K2HAsO4·6H2O (Cc) by r²SCAN → NLO coefficient d_powder 0.40 pm/V, d_max for E(2ω) ∥ E(ω) 0.82 pm/V, nonlinear optical Miller delta δ_M 0.243 pm/V
AlCuTeSe (I212121), conduction electrons by HSE06 + SOC → Seebeck coefficient at 900 K and a carrier concentration of 1e+18 cm⁻³ -436 uV/K, Seebeck coefficient at 900 K and a carrier concentration of 1e+19 cm⁻³ -245 uV/K, Seebeck coefficient at 900 K and a carrier concentration of 1e+20 cm⁻³ -105 uV/K
La2O2Te (I4/mmm), conduction electrons by HSE06 + SOC → maximum power factor divided by relaxation time at 300 K 19 ×10¹⁰ W/(m K² s), maximum power factor divided by relaxation time at 600 K 40 ×10¹⁰ W/(m K² s), maximum power factor divided by relaxation time at 900 K 58 ×10¹⁰ W/(m K² s)
ScCuS2 (P3m1) by r²SCAN → 298 K rms displacement ⟨u_c²⟩^(1/2) of copper atoms 0.097 Å, root-mean-square displacement of copper perpendicular to the c axis at 298 K 0.118 Å, 298 K rms displacement ⟨u_c²⟩^(1/2) of scandium atoms 0.095 Å, root-mean-square displacement of scandium perpendicular to the c axis at 298 K 0.084 Å, 298 K rms displacement ⟨u_c²⟩^(1/2) of sulfur atoms 0.081 Å, root-mean-square displacement of sulfur perpendicular to the c axis at 298 K 0.084 Å